When MoPt2-type Pt2W (ε_biax = +2% in the (001) plane) is calculated with r2SCAN meta-GGA, the distance from Pt to its farthest first-shell neighbor is 2.836 angstrom and the lattice strain Δd/d_0 of the (001) planes is -1.285 %.

When HfTaPt10 (space group C2/m) (-3% biaxial strain in the (001) plane) is calculated with r2SCAN meta-GGA, the distance from Pt to its farthest first-shell neighbor is 2.948 angstrom and the lattice strain Δd/d_0 of the (001) planes is 3.808 %.

We ran r²SCAN+rVV10 on PtSBr2 (space group P21/m) (ε_biax = -2% in the (100) plane) and found that its distance from Pt to its farthest first-shell neighbor is 2.506 angstrom and its lattice strain Δd/d_0 of the (100) planes is 2.374 %.

When Cu4TiAgPt4 (space group Pmmm) is calculated with r2SCAN meta-GGA, the distance from Pt to its farthest first-shell neighbor is 2.849 angstrom.

We ran r2SCAN meta-GGA on PtNb2Ta2 (space group Cm) (ε_[010] = +1.2%, uniaxial) and found that its distance from Pt to its farthest first-shell neighbor is 3.441 angstrom and its average strain perpendicular to the loading direction is -0.427 %.

When Cu2AuPtPd (space group Cm) (5 GPa) is calculated with r2SCAN meta-GGA, the distance from Pt to its farthest first-shell neighbor is 2.770 angstrom and the ΔV/V_0 is -2.527 %.

We ran r2SCAN meta-GGA on RhPt5 (space group Cmmm) and found that its distance from Pt to its farthest first-shell neighbor is 2.799 angstrom.